DFT results

Compound; Space group; Theory; Remark; Result
Zn7Ga6; R-3m; r2SCAN meta-GGA; -; "shortest Zn–Zn bond length 2.54 Å; shortest Ga–Ga bond length 2.62 Å; Zn–Ga nearest-neighbor distance 2.77 Å"
ScTaNi4Al2; P4/mmm; r2SCAN meta-GGA; -; "per-atom electron population of the occupied Al(3p) states 2.7; occupied Al 3p band center relative to the Fermi level -3.47 eV"
BaMn2Si2O7; C2/c; r2SCAN+U; -; atomic volume 13.8 Å3/atom
Y6As2Te3S; C2/m; r2SCAN+rVV10; -; "reflectance at 450 nm 25 %; reflectance at 550 nm 25 %; reflectance at 633 nm 27 %; reflectance at 650 nm 28 %"
Ca2VN3; C2/c; r2SCAN meta-GGA; -; "shear modulus 55.2 GPa; modulus of elasticity in tension 141 GPa; Poisson's ratio 0.27; ρ 3.43 g/cm3; bulk modulus B 101 GPa; elastic anisotropy index Aᵁ 0.54"
CsRbS; P4/nmm; r2SCAN+rVV10; -; "elastic modulus c11 26.4 GPa; elastic modulus c12 15.2 GPa; elastic modulus c13 11.8 GPa; elastic modulus c33 28.5 GPa; elastic modulus c44 6.0 GPa; elastic modulus c66 9.3 GPa"
Mg2Mn3O8; R-3m; r2SCAN+U; -; formation energy from the elements -2.27 eV atom⁻¹
KAg3VTe4; R3m; r2SCAN+rVV10; -; "saturation magnetic polarisation J_s 0.042 T; degree of spin polarisation at the Fermi energy 100 %"
CsRbHgCl4; P21/m; r2SCAN+rVV10; -; theoretical minimum direct band gap with spin-orbit coupling 3.20 eV
V3S4; C2/m; r2SCAN meta-GGA; -; elastic modulus c46 11.8 GPa
YRhGa3; Pm-3m; r2SCAN meta-GGA; -; "per-atom electron population of the occupied Y(4d) states 2.3; occupied Y 4d band center relative to the Fermi level -2.77 eV; per-atom electron population of the occupied Rh(4d) states 8.3; occupied Rh 4d band center relative to the Fermi level -2.80 eV; per-atom electron population of the occupied Ga(4s) states 1.1; occupied Ga 4s band center relative to the Fermi level -6.75 eV"
LaRhTeO6; P-31c; r2SCAN meta-GGA; -; "per-atom electron population of the occupied Te(5s) states 0.8; VBM-referenced center of mass of the occupied Te 5s partial DOS -10.28 eV; per-atom electron population of the occupied Te(5p) states 1.2; VBM-referenced center of mass of the occupied Te 5p partial DOS -6.56 eV; per-atom electron population of the occupied O(2p) states 4.9; VBM-referenced center of mass of the occupied O 2p partial DOS -3.75 eV"
YbAg2; I4/mmm; r2SCAN meta-GGA; -; "real part of the dielectric function at 633 nm -9.9; imaginary dielectric function ε_2(633 nm) 9.9"
RbBiS2; R3m; r2SCAN+rVV10; -; "Bi–S nearest-neighbor distance 2.85 Å; Rb–S nearest-neighbor distance 3.28 Å"
Ca5Ga2Al3Sn; P-6m2; r2SCAN meta-GGA; -; "average Ca Bader charge 1.30 e; average Ga Bader charge -1.93 e; average Al Bader charge -0.07 e; average Sn Bader charge -2.40 e"
LaInGe2; P42mc; r2SCAN meta-GGA; -; atomic volume 24.5 Å3/atom
Fe2(O2)F5; Imma; r2SCAN+U; -; "EFG V_zz (O) 17.5 ×10²¹ V/m²; O quadrupolar asymmetry parameter η_Q 0.31; absolute value of the nuclear quadrupole coupling constant of oxygen 10.8 MHz; highest NQR transition frequency for O 3.19 MHz"
titanium monoantimonide (TiSb); Cmcm; r2SCAN meta-GGA; -; Ti–Sb nearest-neighbor distance 2.69 Å
PdIrO4; P2/m; r2SCAN meta-GGA; -; "per-atom electron population of the occupied Pd(4d) states 8.0; occupied Pd 4d band center relative to the Fermi level -4.26 eV; per-atom electron population of the occupied Ir(5d) states 6.5; occupied Ir 5d band center relative to the Fermi level -4.13 eV; per-atom electron population of the occupied O(2p) states 4.8; occupied O 2p band center relative to the Fermi level -4.84 eV"
YAsTe; P4/nmm; r2SCAN+rVV10; -; formation energy from the elements -1.34 eV atom⁻¹
BaTm6Ge7O24; P21/m; r2SCAN meta-GGA; 4f levels left out; "E_above_hull 17 meV/atom; ρ 6.49 g/cm3"
Sc3RuRh2Ge3; Amm2; r2SCAN meta-GGA; -; "volume-normalized absorption cross section of a small nanosphere in water (400–700 nm) 14 μm²/μm³; volume-normalized absorption cross section of a small nanosphere in water (700–1350 nm) 4.8 μm²/μm³"
Ti2RuZn; P4/mmm; r2SCAN meta-GGA; -; "avg. Bader vol. (Ti) 10.3 Å^3; avg. Bader vol. (Ru) 20.9 Å^3; avg. Bader vol. (Zn) 17.8 Å^3"
Fe2CoZn; P4/mmm; r2SCAN meta-GGA; -; "reflectance at 450 nm 57 %; reflectance at 550 nm 62 %; reflectance at 633 nm 66 %; reflectance at 650 nm 67 %"
LiAcBiH; P3m1; r2SCAN meta-GGA; -; "E_above_hull 0.0 meV/atom; E_coh 3.37 eV atom⁻¹; ρ 8.33 g/cm3; formation energy with SOC -0.929 eV atom⁻¹"
BaV2F12; C2; r2SCAN+rVV10; -; bulk modulus K 22 GPa
Y2AlTe; Cmcm; r2SCAN+rVV10; -; "L* 68; CIELAB a* 4; CIE b* 10; C*_ab 10"
CsNaMgO2; C2/c; r2SCAN shifted to the HSE06 gap; -; "static refractive index n(0) 1.75; electronic contribution to the dielectric constant 3.07; refractive index at 589 nm 1.78; birefringence Δn at long wavelengths 0.028; birefringence at 589 nm 0.031; constringence 33"
KCeCdBr6; P-31c; r2SCAN+U; -; formation energy from the elements -1.78 eV atom⁻¹
Ba5OS4; I4; r2SCAN+rVV10; -; "first-order pressure coefficient of the electronic gap -27.9 meV/GPa; theoretical ∂E_g/∂(ln V) 1.27 eV; theoretical direct band gap deformation potential ∂E_g,dir/∂ln V 1.45 eV; bulk modulus B 45.4 GPa"
C14H12N2O5S; P21; r2SCAN+rVV10; -; m_h* along b 1.5 m_0
Mn5GaSe8; F-43m; HSE06 hybrid DFT; -; theoretical band gap in one spin channel 0.72 eV